DFT results

DFT-r2SCAN run on RhPt₈Al₂(0 0 1) (C2/m), 11.8-Å-thick slab finished: surface energy σ = 1.9 J m-2
DFT-PBEsol run on Mg₄Zr₅(1 0 0) (I4/mmm), 14.1-Å-thick slab finished: surface energy σ = 1.6 J m-2
DFT-PBEsol run on NiCu₂Zn₃(1 0 1) (P4/mmm), 10.4-Å-thick slab finished: surface energy σ = 1.6 J m-2
OFR2 run on CrP₂(1 0 0) (C2/m), 14.1-Å-thick slab (remark: doubtful: it includes the strain energy of another functional's geometry) finished: surface energy σ = 1.5 J m-2
GAM run on Ni₃C(11-20) (P6₃22), 11.3-Å-thick slab (remark: doubtful: it includes the strain energy of another functional's geometry) finished: surface energy σ = 2.0 J m-2
DFT-r2SCAN run on NbWMn₄(10-10) (P-3m1), 4.1-Å-thick slab (remark: doubtful: it includes the strain energy of another functional's geometry) finished: surface energy σ = 2.7 J m-2
DFT-PBEsol run on TaNi₅(1 0 0) (C2/m), 7.6-Å-thick slab finished: surface energy σ = 2.7 J m-2
HSEsol+SOC run on InAl₄P₄As(1 0 0) (Imm2), 7.9-Å-thick slab (remark: doubtful: it includes the strain energy of another functional's geometry) finished: surface energy σ = 0.9 J m-2
DFT (LDA) run on rock-salt GaTe (Fm-3m), (110) surface, 6.1 Å film (remark: doubtful: it includes the strain energy of another functional's geometry) finished: surface energy σ = 0.6 J m-2
PET-MAD-S 1.6 (machine-learned potential) run on TiVGe(0 0 1) (Pnma), 16.0-Å-thick slab finished: surface energy σ = 2.5 J m-2
LDA (VWN) run on ZrTiPt₂Si₂(0 1 0) (Pmc2₁), 14.9-Å-thick slab (remark: doubtful: it includes the strain energy of another functional's geometry) finished: surface energy σ = 2.6 J m-2
DFT-r2SCAN run on orthorhombic TlO₄Cl(0 0 1), 3.7-Å-thick slab finished: surface energy σ = 0.1 J m-2
DFT-HSE06 run on LaPdAuGe₂(1 0 0) (P4/nmm), 8.8-Å-thick slab (remark: doubtful: it includes the strain energy of another functional's geometry) finished: surface energy σ = 1.1 J m-2
PET-MAD-S 1.6 (machine-learned potential) run on BaAgSeF (P4/nmm), (100) surface, 4.3 Å film finished: surface energy σ = 0.6 J m-2
SCAN+rVV10 run on PdSeI₂(0 1 0) (P-1), 12.8-Å-thick slab (remark: doubtful: it includes the strain energy of another functional's geometry) finished: surface energy σ = 0.5 J m-2
MEAM (force field) run on CoPt₄(1 1 0) (I4/m), 8.6-Å-thick slab finished: surface energy σ = 2.6 J m-2